hydroxylated m-HfO$_2$(-111) (2.3 nm⁻² terminal OH, 2.3 nm⁻² bridging OH) with 3.1 nm⁻² adsorbed HCl, reaction HCl(g) → HCl(surface, split or whole), 1.31 nm² slab cell by rev-vdW-DF2//r2SCAN+rVV10 (remark: not checked against measurements; a rebuilt layer, which a real surface needn't reach) → mean reaction energy (from zero up to this coverage) -1.56 eV, mean reaction energy (from 1.5 per nm² up to this coverage) -1.44 eV
copper (100) surface, bare before adsorption, with 1.0 × 10¹⁴ O atoms/cm² adsorbed, reaction O(g) → O(surface), 1.01 nm² slab cell by RPBE//r2SCAN+rVV10 (remark: r2SCAN+rVV10 missed its lab check) → mean reaction energy (from zero up to this coverage) -4.41 eV
Si(111) with one Cl on every top Si atom after Cl→F exchange of 0.9 per nm², reaction Cl(surface) + 1/2 F2(g) → F(surface) + 1/2 Cl2(g), 1.15 nm² slab cell by HSE06//r2SCAN+rVV10 (remark: r2SCAN+rVV10 missed its lab check on metals) → mean reaction energy (from zero up to this coverage) -2.17 eV
initially bare Al(110), after adsorbing 2.2 N per nm², reaction 1/2 N2(g) → N(surface), 0.90 nm² cell by RPBE//r2SCAN+rVV10 (remark: r2SCAN+rVV10 missed its lab check; a rebuilt layer, which a real surface needn't reach) → mean reaction energy (from zero up to this coverage) -0.83 eV, mean reaction energy (from 1.1 per nm² up to this coverage) -0.96 eV